Simulation summary

non-crystalline SiO2 with 4.1 surface OH groups per square nanometer, reaction O-H* + Ru(dmbd)(CO)3 → O-Ru(CO)3(dmbd·H)* (Ru(dmbd)(CO)3 = tricarbonyl(2,3-dimethylbutadiene)ruthenium) at a full inhibitor layer of (dimethylamino)trimethylsilane (bound by SiMe3(NMe2) + H* → SiC3H9* + C2H7N; 2.8 per nm²), 1.45 nm² surface unit cell
functional: r²SCAN+rVV10
remark: not checked against measurements; one patch of a glass that a learned potential made; the slab has a lower form
ΔEr for forming the adsorbed products from the non-interacting reactants: 1.33 eV

H-transfer step from adsorbed H2O to the Rh(211) surface, H2O* → OH* + H*
functional: optB88-vdW//rev-vdW-DF2
remark: not checked against measurements
surface reaction energy ΔE, each adsorbate in its own cell: -0.49 eV